binary-encounter-Bethe (BEB) theory on Hartree-Fock orbitals with an ωB97M-V threshold predicts that gaseous FeBr2(CO) (name: dibromo(carbonyl)iron) (remark: not checked against measurements; its ionization threshold is unsure; Hartree-Fock's electronic state may differ from DFT's) has a total electron impact ionisation cross-section at 10 eV of 0.0583 Å², a total electron impact ionisation cross-section at 12 eV of 0.750 Å², a total electron impact ionisation cross-section at 15 eV of 2.93 Å², a total electron impact ionisation cross-section at 20 eV of 5.92 Å², a total electron impact ionisation cross-section at 30 eV of 9.88 Å² and a total electron impact ionisation cross-section at 50 eV of 12.9 Å².
rev-vdW-DF2 predicts that POF$_{3}$* on Mo(110) (remark: this method missed its lab check) has an adsorption energy E$_{ads}$ (negative = bound) of -1.75 eV and a formation energy relative to H$_{2}$O(g), PH$_{3}$(g), HF(g) and H$_{2}$(g) of -3.50 eV.
PBE0-D3(BJ) gives the gas-phase reaction Si(OEt)4 → Si(OH)(OEt)3 + C2H4 (remark: not checked against measurements) a reaction enthalpy at 298 K of 69.8 kJ/mol and a reaction entropy at a temperature of 298 K and a pressure of 1 bar of 179 J/(mol K).
binary-encounter-Bethe (BEB) theory on Hartree-Fock orbitals with an ωB97M-V threshold predicts that gaseous MoCl(CO)2 (name: dicarbonylchloromolybdenum) (remark: not checked against measurements; Hartree-Fock's electronic state may differ from DFT's; a ground state's spin is unsure) has a Maxwellian-averaged ionization rate coefficient at an electron temperature of 2 eV of 3.5e-16 m³/s, a Maxwellian-averaged ionization rate coefficient at an electron temperature of 3 eV of 2.6e-15 m³/s, a Maxwellian-averaged ionization rate coefficient at an electron temperature of 5 eV of 1.7e-14 m³/s and a Maxwellian-averaged ionization rate coefficient at an electron temperature of 10 eV of 8.5e-14 m³/s.
CCSD(T)//ωB97X-D3(BJ) gives gaseous VOBr3 (name: tribromooxovanadium) (remark: not checked against measurements) an AIE of 10.63 eV.
r2SCAN with a full core hole predicts that an O atom (neighbours Zn at 1.92 Å (which has 4 O), Zn at 1.96 Å (4 O), In at 2.27 Å (5 O), In at 2.27 Å (6 O); 2.49 Å from the defect) at an O vacancy (charge +2; the missing O was bonded to 2 In and 1 Zn; nearest metals In at 2.2 Å, Zn at 2.5 Å, Ga at 2.9 Å, In at 3.4 Å and Zn at 3.5 Å) in a-InGaZnO$_{4}$ cooled at a rate of 3 × 10¹² K/s (remark: such values missed their lab check; a learned potential made the glass) has an O K-edge XAS onset shift vs. the same atom in the defect-free structure of 0.09 eV and an O K-edge XAS centroid shift vs. the same atom in the defect-free structure of -0.10 eV.
r2SCAN+rVV10 predicts that the etch reaction 1/2 In2O3(s) + 3 HCl(g) + 2 NH3(g) → InCl3(NH3)2(g) + 1.5 H2O(g) of bulk In2O3 in Ia-3 has an overall energy of reaction per atom etched of -2.41 eV.
ωB97M-V//ωB97X-D3(BJ) predicts that the gas-phase dissociative ionization e⁻ + HfF2(NMe2) → HfF2 + NMe2⁺ + 2 e⁻ (remark: not checked against measurements; the spin-orbit correction may lower a closed shell slightly too much; a ground state's spin is unsure; the ion is taken intact, though it has a lower isomer) has a 0 K thermochemical threshold energy of 12.62 eV.
ωB97M-V/C-PCM//B3LYP-D4 gives hydrolytic Si–N scission mediated by aqueous H$_{3}$PO$_{4}$ in a Si(NH$_{2}$)$_{2}$F-NH$_{2}$ cluster representing silicon nitride (3 extra explicit H2O, [etchant] = 1 M, associative pathway) (remark: this method missed its lab check) a free energy of the third transition state (2 hydrogen transfers) relative to the isolated reactants at 25 °C of -13.0 kJ/mol, a ΔG(INT4) vs. separated reactants (adduct, 25 °C) of -21.8 kJ/mol, a Gibbs energy of the fourth transition state relative to the separated reactants (Si-O forms and H transfer, 25 °C) of -3.7 kJ/mol, a Gibbs energy change from the separated reactants to the fifth intermediate (adduct) at 25 °C of -89.5 kJ/mol, a free energy of TS5 (Si-N bond breaking) at 25 °C with respect to the separated reactants of -51.3 kJ/mol and a G(product complex) − G(separated reactants) at 25 °C of -87.0 kJ/mol.
r2SCAN+rVV10 with HSE06 band edges predicts that B$_\text{i}$ in 1T-hafnium disulfide (growth conditions chosen to minimise the dopant's formation energy, B chemical potential -0.16 eV referenced to the element) (remark: a lower state may be missing; the guest may have taken a host atom's site; not converged with the cell's size; not checked against measurements) has a formation energy (charge +3, Fermi level at VBM) of -1.46 eV and a formation energy for E$_{F}$ in the middle of the band gap of 1.32 eV.
optB88-vdW//rev-vdW-DF2 gives CH$_{2}$CC_ad → CHCC_ad + H_ad on PtSi (011) (Si-terminated, axes b < a < c) (remark: not checked against measurements) a surface reaction energy ΔE, each adsorbate in its own cell of 0.75 eV.
DFT (r2SCAN) gives F on O's site next to a vacancy of O in HfSiO4 in I41/amd (charge +1) (remark: such values missed their lab check, which had only other elements) a hafnium 4f initial-state core-level shift (CLS) in binding energy with respect to the pristine crystal, for the one atom with the lower value among 2 inequivalent types 3.1 Å from the center of the defect of 0.23 eV, an initial-state chemical shift of the hafnium 4f binding energy, referenced to the perfect lattice, for the atom with the higher value of 2 distinct kinds lying 3.1 Å from the centre of the defect of 0.48 eV, an initial-state Hf 4f core-level shift ΔE$_{B}$ with respect to the perfect crystal for the atom at 3.2 Å from the defect centre of 0.44 eV and an initial-state Hf 4f core-level shift ΔE$_{B}$ with respect to the perfect crystal for the atom at 3.3 Å from the defect centre of 0.53 eV.